Calculated properties

Formula & Method & Remark & Result \\
\hline
a single V adatom on Cu(111) & r2SCAN+rVV10 & this method missed its lab check on barriers & hopping diffusion barrier in the easiest direction 0.037 eV \\
a single Mo adatom on monolayer WSe2 under 1.5% of biaxial tension & rev-vdW-DF2 & the same calculation in r2SCAN+rVV10 missed its lab check on barriers; a closer site of lower spin may have been missed & hopping diffusion barrier in the easiest direction 0.129 eV \\
Na adatom on bare TiN(111), Ti-terminated & r2SCAN+rVV10 & this method missed its lab check on barriers; a barrier under about 0.01 eV isn't resolved; the slab's magnetism may be an artefact & hopping diffusion barrier in the easiest direction 0.005 eV \\
isolated Ru adatom on 2 ML of pseudomorphic Co on Rh(111) & RPBE & not checked against measurements; it's partly embedded in the top layer; functionals disagree on its spin; the added element's arrangement is assumed & hopping diffusion barrier in the easiest direction 0.251 eV; barrier for exchange with a surface atom 0.506 eV \\
silver adatom on gold (111) & DFT-PBEsol & the same calculation in r2SCAN+rVV10 missed its lab check on barriers & hopping diffusion barrier in the easiest direction 0.100 eV \\
a single P adatom on Pt(100) & DFT-PBEsol & the same calculation in r2SCAN+rVV10 missed its lab check on barriers & hopping diffusion barrier in the easiest direction 1.418 eV \\
isolated Zn atom on a single WS₂ layer & rev-vdW-DF2 & the same calculation in r2SCAN+rVV10 missed its lab check on barriers & hopping diffusion barrier in the easiest direction 0.009 eV \\
silicon adatom on silver (110) & RPBE & the same calculation in r2SCAN+rVV10 missed its lab check on barriers & hopping diffusion barrier in the easiest direction 0.261 eV; hopping diffusion barrier in the second easiest direction 1.089 eV; barrier for exchange with a surface atom 0.216 eV \\